DFT results

Formula  Symmetry  Case  Theory  Remark  Result
NbSe2  P63/mmc  -  SCAN  -  density of states within about 0.2 eV of the Fermi level 0.839 states/eV per atom
WMoAl10  P312  Cd substituting for Al (site 5 of 5), 1 in 40  r2SCAN  doubtful: it includes the strain energy of another functional's geometry  substitution energy 1.46 eV
4H-SiC  -  P substitutional on C (site 2 of 2), -1% biaxial strain in the (0001) plane, 1/16 doping  LDA  doubtful: it includes the strain energy of another functional's geometry  substitution energy 2.97 eV
(11-20) Na2PdC2 surface  P-3m1  t_film = 8.9 Å  r²SCAN+rVV10  -  ionization energy 3.78 eV
C  Fd-3m  (110) surface, 3.8 Å film, hydrogen-capped  PBEsol  -  ionization energy 3.85 eV
HfPt3S3Se5  Pm  nanosheet, 2-layer slab  r²SCAN+D3(BJ)  doubtful  ionization energy 5.59 eV
TaSi  P6_3/mmc  -  LDA  -  calculated band gap 0.00 eV
GeSi3O8  P-4  Sb substitutional on Si (site 2 of 2), 1 out of 6  HSE06@PBE  -  calculated widest gap near the Fermi level 3.323 eV; calculated gap between filled and empty levels 1.386 eV; net spin moment of the cell 1 μB; largest spin moment on one atom 0.194 μB
Rb3Bi  P6_3/mmc  neutral vacant Rb site (11-fold site), 24-atom supercell, Rb-rich conditions  PBE+D3(BJ)  doubtful: it includes the strain energy of another functional's geometry  defect formation energy 1.12 eV
Ge5SSe2Te2  R3m  -  SevenNet-0 (machine-learned potential)  -  energy of formation -0.17 eV/atom
HfSi2GeO8  P-1  -  PBE  -  volume 9.6 Å³/atom
MgZnSe2  P6_3mc  -  PBEsol  -  lattice constant a 4.083 Å; lattice constant c 13.43 Å
TaC  P6_3mc  neutral C interstitial, periodic cell with 32 atoms  PBEsol  -  density of states within about 0.4 eV of the Fermi level 0.344 states/eV per atom
WMoS3Te  P3m1  -  PBE+D3(BJ)  -  lattice constant a 3.230 Å; lattice constant c 12.52 Å
(10-10) Ru2B3 surface  P6_3/mmc  t_film = 10.0 Å  r²SCAN+D3(BJ)-ATM  -  surface energy 2.88 J/m2
(11-20) Zn4S3Se surface  P3m1  t_film = 9.5 Å  HSE06@PBE  -  ionization energy 6.61 eV